dissociative electron attachment to gas-phase ScCl3(PH3) yielding ScCl2(PH3)⁻ + Cl | ωB97M-V//ωB97X-D3(BJ) (remark: not checked against measurements; a ground state's spin is unsure) | thermochemical threshold Eth(0 K): 4.49 eV
clean (2×1)-reconstructed Si0.5Ge0.5(001) under −2.0% epitaxial strain, matched to Si, reaction SiH2Cl2(g) → SiHCl2* + H* (dissociative adsorption) at the two atoms of one dimer (bare Si and bare Si), 2.36 nm² supercell | transition-state theory on RPBE//r²SCAN+rVV10 (remark: r2SCAN+rVV10 missed its lab check on barriers; one random arrangement of the alloy) | log10 of the rate in s⁻¹ per unoccupied site for gas-phase reactant at 1 Torr crossing the barrier at 400 °C: -2.6 | log10 of the rate in s⁻¹ per unoccupied site for gas-phase reactant at 1 Torr crossing the barrier at 600 °C: -1.7 | log10 of the rate in s⁻¹ per unoccupied site for gas-phase reactant at 1 Torr crossing the barrier at 800 °C: -1.1 | log10 of the rate in s⁻¹ per unoccupied site for gas-phase reactant at 1 Torr crossing the barrier at 1000 °C: -0.6
a-Si3N4 with an areal density of 4.3 per nm² for NH2 and 4.3 per nm² for NH, reaction N-H* + HfCp(NMe2)3 → N-Hf(C5H5)(NMe2)2* + HNMe2 (HfCp(NMe2)3 = (cyclopentadienyl)tris(dimethylamido)hafnium) at a full inhibitor layer of CF3COOH (bound by CF3COOH + NH2* → C2O2F3* + NH3; 3.4 per nm²), less one molecule per cell,, 1.16 nm² supercell, gas pressure 10 Pa | transition-state theory on rev-vdW-DF2//r²SCAN+rVV10 (remark: not checked against measurements; an unconfirmed saddle; its edge-sharing tetrahedra may be unusually reactive; one patch of a glass that a learned potential made; the slab has a lower form; with estimated vibrations) | Arrhenius Ea of the reaction from the adsorbed state at 250 °C: 1.71 eV | log10 of the surface reaction rate constant relative to the adsorbed state, k in s⁻¹, T = 250 °C: -7.7 | decadic logarithm of the reverse reaction rate constant, k in s⁻¹, at 250 °C: 11.3 | log10 of the reactive sticking probability at 250 °C: -19.3
unsupported (001) nanosheet comprising 6 cationic layers of orthorhombic Pca21-Hf0.5Zr0.5O2, polar axis c, Hf and Zr in alternate planes, with 1 × (O replaced by NH) on each face per 26 Å² cell, faces named by its polarization as cut | r²SCAN+rVV10 (remark: not checked against measurements; the film left that phase as it relaxed, and what it became depends on the search; sensitive to the arrangement of H) | vacuum level difference between the polar faces (positive minus negative): 0.32 eV
amorphous form of InGaZnO4, Zn atom (neighbours O at 1.91, 1.98, 2.08 and 2.24 Å; H at 1.79 Å; nearest metal In at 3.08 Å; 1.79 Å from the defect) at interstitial H (charge -1; as H on metal; nearest metals Zn at 1.8 Å, In at 2.0 Å, Ga at 2.8 Å, Ga at 3.1 Å and In at 3.2 Å) | HSE06 ΔSCF on r²SCAN geometries (remark: not checked against measurements; a learned potential made the glass; usually not the lowest form at this charge; without the cell's charged background, about 0.2 eV higher per unit of positive charge) | Zn 2p core-level shift (CLS) from the mean Zn binding energy in the pristine film: -0.27 eV
substitutional Co on the Al site at the Σ5(310)[001] symmetric tilt grain boundary of CsCl-type NiAl, 1.29 solutes per nm² of boundary | RPBE (remark: not checked against measurements) | segregation energy relative to the equivalent site in bulk NiAl (negative if bound), most stable site: -0.42 eV
Cu in place of one Si atom 0.6 Å below the Si-terminated hexagonal MoSi2(10-11) surface | rev-vdW-DF2 | Cu height above the topmost atoms of the clean surface: -0.45 Å | off-site displacement of Cu: 0.17 Å | closest copper–silicon contact distance: 2.43 Å | closest copper–molybdenum contact distance: 2.68 Å | Cu Bader charge: -0.12 e | greatest distance moved by a host atom: 0.21 Å
amorphous multicomponent oxide with In, Ga and Zn cations in a mole ratio of 1:1:4, O atom (neighbours Ga at 1.84 Å (which has 4 O), Zn at 1.91 Å (4 O), Zn at 1.98 Å (4 O); 2.44 Å from the defect) at interstitial H (charge 0; as H on metal; nearest metals Zn at 1.7 Å, Zn at 1.8 Å, Ga at 3.1 Å, Ga at 3.2 Å and Zn at 3.7 Å) | DFT-r2SCAN (remark: a learned potential made the glass; the structure isn't a minimum in HSE06; this form is never the stable one in HSE06) | contact hyperfine parameter for O-17: -36.6 MHz | principal value of A(¹⁷O) with the smallest magnitude: -18.0 MHz | intermediate-magnitude principal value of the ¹⁷O hyperfine tensor: -18.1 MHz | ¹⁷O HFC tensor principal value of greatest magnitude: -73.6 MHz
bare Ru(0001), reaction WF6 → WF5* + F*, 1.01 nm² cell | r²SCAN+rVV10 | dTS(W–F) of the bond cleaved in the reaction: 2.39 Å | lower limit on the imaginary-mode wavenumber at the TS: 59 cm^-1 | ΔE_ZPE of the transition state with respect to the isolated reactants: -0.03 eV
Br transfer from adsorbed Al(CH3CH(CH2)CH3)Br to the Al-terminated γ-TiAl(110) surface leaving adsorbed Al(CH3CH(CH2)CH3) | rev-vdW-DF2 (remark: this method missed its lab check) | Ea from the adsorbed reactant: 0.10 eV
amorphous multicomponent oxide with In, Ga and Zn cations in a mole ratio of 1:3:6, O atom (neighbours Zn at 1.88 Å (which has 4 O), Zn at 1.94 Å (3 O), In at 2.11 Å (5 O), Zn at 2.41 Å (5 O); 3.21 Å from the defect) at an O vacancy (charge 0; the missing O was bonded to 1 Ga and 3 Zn; nearest metals Zn at 1.5 Å, Zn at 1.6 Å, Zn at 1.9 Å, Ga at 2.6 Å and Zn at 3.1 Å) | DFT-r2SCAN (remark: not checked against measurements; a learned potential made the glass; includes a lasting rearrangement of the glass; with the core hole its sign may differ) | initial-state chemical shift of the O 1s binding energy from its mean in the defect-free film: -0.34 eV | O 1s binding energy shift in the initial-state approximation, relative to the same atom without the defect: -0.68 eV
gaseous CHF2CHF2, name: 1,1,2,2-tetrafluoroethane | ωB97X-D3(BJ) | partial charge per F atom (Hirshfeld): -0.09 e | Hirshfeld charge q(CH) per group: 0.17 e
amorphous In-Ga oxide (In:Ga = 1:2), Ga atom (bonded to 4 O at 1.80 to 1.87 Å), defect-free, quenched sample 2 | DFT-r2SCAN (remark: such values missed their lab check; a learned potential made the glass) | nuclear quadrupole coupling constant C_Q of ⁷¹Ga: -12.0 MHz | ηQ: 0.56
Al(CH4N2O)(H2O)5³⁺ (aq), octahedral, singlet, ligand bound by 1 carbonyl O; ligand, in any protonation state: urea | ωB97M-V/SMD//B3LYP-D4 with no outer waters | Wiberg bond order from Al to the ligand's carbonyl O: 0.46 | smallest Al–O(water) Wiberg bond index (WBI): 0.35 | highest WBI among the Al–H2O bonds: 0.38
electron-attachment-induced cleavage of vapor-phase CoCl(CO)2 into neutral Co(CO)2 and the atomic chlorine anion | CCSD(T)//ωB97X-D3(BJ) (remark: not checked against measurements) | thermochemical threshold Eth(0 K): 0.14 eV
orthorhombic RhSi (space group No. 62), substitutional Rh on the Si sublattice paired with a single Si vacancy | RPBE (remark: the same calculation in r2SCAN missed its lab check on diffusion in compounds) | E_f,eff (300 °C, stoichiometric composition): 4.47 eV
(In, Ta):HfO2, antipolar orthorhombic Pbca, In/(all cations) = 12.5%, Ta/(all cations) = 12.5%, cell and ions relaxed to zero stress, single Hf24In4Ta4O64 SQS cell | DFT-PBEsol (remark: not checked against measurements) | relative energy with respect to the ferroelectric Pca2_1 phase: -14.3 meV per formula unit
adsorbate-free Rh(111), S atom (bonded to H and C, and to 2 Rh of the surface) of intact adsorbed EtSH, 1.01 nm⁻² coverage | r²SCAN ΔSCF on r²SCAN+rVV10 geometries (remark: its lab check passed, but had no case like this; at best metastable, as a reacted form is lower) | S 2p3/2 BE (vs. EF, one-point calibration to experiment): 164.06 eV
a vacancy of Zr in amorphous Zr61Ni39, mean over sites | RPBE on r²SCAN geometries (remark: not checked against measurements; a learned potential made the glass; only 2 sites gave a value; sites were chosen for an easy hop of the host's atom) | vacancy migration barrier via a neighboring Zr atom: 0.41 eV
gas-phase dissociative electron attachment e⁻ + MoMe(CO)2 → Mo(CO)2 + CH3⁻ | CCSD(T)//ωB97X-D3(BJ) (remark: not checked against measurements; some of this molecule's thresholds have a large triples correction; a ground state's spin is unsure) | thermochemical threshold Eth(0 K): 2.52 eV
WSi2, (2 2 -1) face, C11b structure, unreconstructed, vicinal to (110), second lowest-energy edge termination in PBEsol at midway chemical potentials, whose least coordinated atom is Si with 5 neighbours, stoichiometric | DFT-PBEsol (remark: not checked against measurements) | vacuum work function: 4.49 eV
reaction Zr(N(CH3)2)2* → Zr(CH3NCH2)(N(CH3)2)* + H* on Si-terminated ZrSi2(021) (axes c < a < b) | harmonic transition-state theory on r²SCAN+rVV10//rev-vdW-DF2 (remark: the same calculation in rev-vdW-DF2 missed its lab check on barriers; the barrier may be too low, as DFT didn't follow the whole path) | log10(kf/s⁻¹) at 200 °C: 2.6 | log10(kf/s⁻¹) at 300 °C: 4.4 | log10(kf/s⁻¹) at 400 °C: 5.6 | 300 °C reverse rate constant per site at unit coverages, log10(k/s⁻¹): 0.9
gas-phase reaction MoCp2Cl2 → MoCp2Cl + Cl | rev-vdW-DF2//PBE0-D3(BJ) (remark: not checked against measurements) | reaction enthalpy ΔrH at T = 298 K: 300.2 kJ/mol
interstitial O near the a-SiO2/a-InGaZnO4 interface in structure model 2, at a depth of 1.1 Å in amorphous InGaZnO4 from interface 2, first shell of 2 In + 1 Zn for defect charge +2 and 2 In + 1 Zn for -2 | DFT-HSE06 (remark: one site in one model; the defect moves or rebonds away from this site; this method missed its lab check) | isotropic O-17 hyperfine coupling constant of the atom with the largest spin density, charge state +1: -54.9 MHz
gamma′-Ni3Al (space group No. 221) | rev-vdW-DF2 | shortest Al-Ni interatomic distance: 2.509 Å | minimum Ni-Ni distance: 2.509 Å
asymmetric 38.8° grain boundary (-8 -11 10)/(16 -5 -2) (Σ95) in CsCl-type RuAl | PBEsol + Landauer transport (remark: the same calculation in r2SCAN missed its lab check on pure metals' clean boundaries; a form of nearly equal energy has another resistance) | area-specific resistance: 1.44 fΩ m² | mean electron reflection probability for incidence from the (-8 -11 10) grain: 66.8 % | mean electron reflection probability for incidence from the (16 -5 -2) grain: 65.1 % | area-normalised Landauer conductance, G/A: 0.4589 ×10¹⁵ S/m²
wz-GaN with a cation-site Y concentration of 8.33%, (0001) film, +2% biaxial strain, one Ga44Y4N48 SQS, lowest-barrier unconstrained switching path found, 48 f.u. | DFT-r2SCAN (remark: not checked against measurements) | ferroelectric switching energy barrier: 86.9 meV per formula unit
Si(111), with one H on each top Si atom, etch step (*Si)3SiH + H2O(g) + NH3(g) → (*Si)3Si(OH) + H2(g) + NH3(g) (H2O replacing H, with NH3 as the proton's relay), 1.15 nm² cell | HSE06-D3(BJ)//r²SCAN+rVV10 (remark: not checked against measurements) | co-adsorption energy of both molecules before reaction (negative if bound): -0.53 eV | energy of the separated products relative to the separated reactants: -0.47 eV | reaction energy with products still adsorbed, relative to the separated reactants: -0.74 eV | E_des,total (both gaseous products): 0.27 eV
BHBr(a) → BBr(a) + H(a) on the Mo(321) facet | harmonic transition-state theory on RPBE//rev-vdW-DF2 (remark: the barrier may be too low, as DFT didn't follow the whole path) | log10(kf/s⁻¹) at 200 °C: 10.6 | log10(kf/s⁻¹) at 300 °C: 11.0 | log10(kf/s⁻¹) at 400 °C: 11.3 | 300 °C reverse rate constant per site at unit coverages, log10(k/s⁻¹): 3.5
intermediate in the aqueous cleavage of the Ge-H bond of GeH(GeH3)2-H (a cluster model of germanium) by OH⁻ with N(CH3)4⁺, 3 further explicit waters, etchant at 1 mol/L, its parts already together, direct path with no adduct; at this point: with the bond broken and a new group on the center | B3LYP-D4/C-PCM | interatomic distance r(Ge-H) for the bond to the departing group: 3.533 Å | germanium–oxygen distance in the new bond: 1.830 Å | entering group–reaction centre–leaving group bond angle: 39 °
gas-phase reaction WO2(OEt)2 → WO2(OEt) + OEt | a collision-limit estimate on ωB97M(2)//PBE0-D3(BJ) (remark: not checked against measurements) | log10 of an upper bound on the high-pressure rate constant in s⁻¹ at 200 °C: -29.5 | log10 of an upper bound on the high-pressure rate constant in s⁻¹ at 300 °C: -20.8 | log10 of an upper bound on the high-pressure rate constant in s⁻¹ at 400 °C: -14.7
dissociative electron attachment to gas-phase RuOF4 yielding RuF4⁻ + O | r²SCAN-D4//ωB97X-D3(BJ) (remark: not checked against measurements) | thermochemical threshold Eth(0 K): -0.23 eV